First-principles data

With harmonic transition-state theory on optB88-vdW//rev-vdW-DF2, we obtain for the reaction CH3OH* + Cl* → CH3O* + HCl* on Rh(211) precovered with 5.6 Cl per nm² (1.07 nm² cell) (remark: the same calculation in rev-vdW-DF2 missed its lab check on clean surfaces' barriers) a log10 of the forward rate constant in s⁻¹ (200 °C, per site at unit coverages) of 3.1, a log10 of the forward rate constant in s⁻¹ (300 °C, per site at unit coverages) of 4.8, a log10 of the forward rate constant in s⁻¹ (400 °C, per site at unit coverages) of 5.9 and a log10 of the backward rate constant in s⁻¹ (300 °C, per site at unit coverages) of 11.4.